Computed values

Within r2SCAN+rVV10, InAlSn₃N₄ (space group Pc, no. 7) is found to have a density of 6.52 g/cm³.

SbO(PO4) (space group C2/c) was studied in r2SCAN+rVV10, where its density equals 4.49 g/cm³, its energy above competing phases equals -106 meV/atom and its cohesive energy equals 4.93 eV/atom.

AgClF (space group P4₁, no. 76) was studied in r2SCAN, where its density equals 4.52 g/cm³, its energy above competing phases equals 39 meV/atom and its cohesive energy equals 2.56 eV/atom.

When PbSnS2 (teallite, Pnma) is measured, the density is 6.36 g/cm³ (measured specific gravity). PbSnS2 (space group R-3m) was studied in r2SCAN+rVV10, where its density equals 6.42 g/cm³, its energy above competing phases equals 53 meV/atom, its cohesive energy equals 3.73 eV/atom and its states at Fermi level equals 0.00 per eV per atom.

Ta3Os2C3 (space group I4/mmm) was studied in r2SCAN, where its density equals 16.57 g/cm³, its energy above competing phases equals 117 meV/atom, its cohesive energy equals 8.27 eV/atom and its states at Fermi level equals 0.38 per eV per atom.

When LiI (B1, Fm-3m) is measured, the density is 4.06 g/cm³. When LiI (Fm-3m) is measured, the cohesive energy is 2.8 eV per atom (from formation heats). zinc-blende LiI (space group F4̄3m, no. 216) was studied in r2SCAN+rVV10, where its density equals 3.47 g/cm³, its energy above competing phases equals -936 meV/atom and its cohesive energy equals 2.90 eV/atom.

In the lab, SrBr2 (P4/n) shows a density of 4.2 g/cm³ (297 K) and a cohesive energy of 3.83 eV per atom (heats of formation). alpha-SrBr₂ was studied in r2SCAN, where its density equals 4.20 g/cm³, its energy above competing phases equals -829 meV/atom and its cohesive energy equals 3.91 eV/atom.

BaCo₂RuO₅ (space group Cm, no. 8) was studied in r2SCAN+U, where its density equals 6.17 g/cm³, its energy above competing phases equals 50 meV/atom and its states at Fermi level equals 0.16 per eV per atom.

Measurements on Bi2O3 (P21/c) find a cohesive energy of 3.61 eV per atom (heats of formation). Measurements on Bi2O3 (α (bismite), P21/c) find a density of 9.371 g/cm³ (298 K, X-ray density). Within r2SCAN, Bi₂O₃ (space group Ama2, no. 40) is found to have a density of 7.71 g/cm³, an energy above competing phases of 49 meV/atom and a cohesive energy of 3.82 eV/atom.

Within r2SCAN+rVV10, MoSbS₄ (space group P1̄, no. 2) is found to have a density of 4.52 g/cm³, an energy above competing phases of 48 meV/atom and a cohesive energy of 4.10 eV/atom.

Within r2SCAN, MoPdAg2 (space group P4/nmm) is found to have a density of 10.81 g/cm³, an energy above competing phases of 208 meV/atom, a cohesive energy of 3.72 eV/atom and a states at Fermi level of 0.62 per eV per atom.

LiNiOF (space group Pmmn, no. 59) was studied in r2SCAN+U, where its density equals 4.70 g/cm³ and its energy above competing phases equals 108 meV/atom.

Within r2SCAN, Ti₇SiN₈ (space group Fm3̄m, no. 225) is found to have a density of 5.32 g/cm³, an energy above competing phases of 175 meV/atom, a cohesive energy of 6.40 eV/atom and a states at Fermi level of 0.48 per eV per atom.

Within r2SCAN+rVV10, Mo₂CoAs₃ (space group R3̄m, no. 166) is found to have a density of 8.60 g/cm³, an energy above competing phases of 166 meV/atom, a cohesive energy of 4.50 eV/atom and a states at Fermi level of 0.53 per eV per atom.

LiNiSiO4 (space group Pnma) was studied in r2SCAN+U, where its density equals 4.00 g/cm³, its energy above competing phases equals 92 meV/atom and its states at Fermi level equals 0.08 per eV per atom.

Pd₂Ir₂S₅ (space group Pc, no. 7) was studied in r2SCAN+rVV10, where its density equals 8.56 g/cm³, its energy above competing phases equals 103 meV/atom and its cohesive energy equals 4.78 eV/atom.

Within r2SCAN, Hf₃O₄ (space group C2/c, no. 15) is found to have a density of 10.76 g/cm³, an energy above competing phases of 93 meV/atom, a cohesive energy of 7.52 eV/atom and a states at Fermi level of 0.18 per eV per atom.

Within r2SCAN, SrSn₂Sb₂As₄ (space group P3̄m1, no. 164) is found to have a density of 5.88 g/cm³, a cohesive energy of 3.10 eV/atom and a states at Fermi level of 0.047 per eV per atom.

NbVO₅ (space group Pc, no. 7) was studied in r2SCAN, where its density equals 4.50 g/cm³, its energy above competing phases equals 124 meV/atom and its cohesive energy equals 6.21 eV/atom.

LaTiAg₆ (space group Pmm2, no. 25) was studied in r2SCAN, where its density equals 8.68 g/cm³, its energy above competing phases equals 37 meV/atom and its cohesive energy equals 3.35 eV/atom.

Zn4CO (space group P1) was studied in r2SCAN, where its density equals 5.82 g/cm³, its energy above competing phases equals 84 meV/atom, its cohesive energy equals 3.18 eV/atom and its states at Fermi level equals 0.11 per eV per atom.

La2GeTe4 (space group P-4m2) was studied in r2SCAN+rVV10, where its density equals 6.61 g/cm³, its energy above competing phases equals 50 meV/atom, its cohesive energy equals 4.58 eV/atom and its states at Fermi level equals 0.20 per eV per atom.

MnCrF₇ (space group C2, no. 5) was studied in r2SCAN+U+rVV10, where its density equals 3.77 g/cm³ and its energy above competing phases equals 30 meV/atom.

HgMnF₄ (space group I4₁md, no. 109) was studied in r2SCAN, where its density equals 6.26 g/cm³, its energy above competing phases equals 123 meV/atom and its cohesive energy equals 3.43 eV/atom.